Computed values

| compound | case | method | remark | result |
|---|---|---|---|---|
| amorphous InGaZnO₄ | Zn atom (bonded to 4 O; 3.96 Å from the defect) at an O vacancy with one H 2.2 Å away (charge -1; as H on metal; the missing O was bonded to 1 Ga and 2 Zn; the metals nearest to the vacant site are Zn at 1.6 Å, Ga at 1.7 Å, Zn at 1.7 Å, Zn at 2.7 Å and Zn at 3.3 Å) | LAK on r²SCAN geometries | such values missed their lab check; a learned potential made the glass; it may ionize in a larger cell; metals trap two of the electrons, and in HSE06 such forms are almost never as stable as charge +1 | QCC C_Q for Zn-67 29.8 MHz |
| amorphous In-Ga-Zn oxide (In:Ga:Zn = 2:1:3) | In atom (bonded to 5 O; to 6 O without the defect; 2.56 Å from the defect) at an O vacancy holding two H (charge +2; as one H on metal and a hydroxyl; the missing O was bonded to 3 In and 1 Zn; nearest metals In at 2.1 Å, In at 2.1 Å, Zn at 2.5 Å, In at 2.6 Å and Zn at 3.2 Å) | r2SCAN meta-GGA | not checked against measurements; a learned potential made the glass; without the cell's charged background, about 0.2 eV higher per unit of positive charge; with the core hole its sign may differ | In 1s BE shift (initial state only) vs. mean In BE of the defect-free film 0.71 eV; change in the atom's initial-state In 1s binding energy on introducing the defect 0.62 eV |
| hexagonal wurtzite ZnO(0001) surface hydroxylated with 5.6 bridge-bonded OH per nm² | reaction OH* + EtOH → OEt* + H2O (surface group's replacement), 1.08 nm² cell | r²SCAN+rVV10 | not checked against measurements; the polar slab has an unscreened field | ΔE_rxn from the separated reactants to the separated products, at the most favourable site found -0.20 eV |
| aqueous conversion of [Sb(H3SiO4)2(OH)(H2O)] (seesaw, singlet, ligand bound by 2 O, protonated at O ×6) to [Sb(H3SiO4)2(OH)] (trigonal pyramidal, singlet, ligand bound by 2 O, protonated at O ×6) | balanced by liquid water; ligand, in any protonation state: silicate | ωB97M-V/SMD//B3LYP-D4 with no outer waters | not checked against measurements | Gibbs energy change under standard-state conditions at 25 °C -3.0 kJ mol⁻¹ |